At the r2SCAN level, InGa4Sb5 (space group R3m) (+2.4% biaxial strain in the (0001) plane, other dimensions held) (remark: doubtful: the gap is so narrow that the bands may be crossed or inverted) shows a computed Eg of 0.06 eV.
According to PBEsol, Ti2ZrO (space group #74) (remark: doubtful: the cells may differ in a second way, such as a distortion that only some of them made, so their differences needn't come from the stated change) has an electronic DOS in a window of about ±0.4 eV centered on the Fermi energy of 0.611 states/eV per atom, a Hill-averaged shear modulus GH of 97.03 GPa, an E_VRH of 241.6 GPa, an ω_max(Γ) of the simulation cell of 572.3 cm^-1 and an excess enthalpy over a mechanical mixture of R-3c Zr3O and R-3c Ti3O of -30.89 meV atom⁻¹.
According to PBEsol on HSE06 bands with spin–orbit coupling, NaSbTe2 (space group #160) has an orientation-averaged electron mobility at 300 K of 274.9 cm2/V·s, an electron mobility (⊥ c, 300 K) of 371.1 cm2/V·s, an electron mobility parallel to c at 300 K of 82.49 cm2/V·s, a p-type carrier mobility at 300 K (orientational average) of 31.98 cm2/V·s, a hole drift mobility μp (⊥ c, T = 300 K) of 35.45 cm2/V·s and a μh,c (300 K) of 25.05 cm2/V·s.
According to r2SCAN+D3(BJ), TiTe2 (space group R3m) has a lowest zone-center optical phonon frequency (negative if imaginary) of 74.29 cm^-1.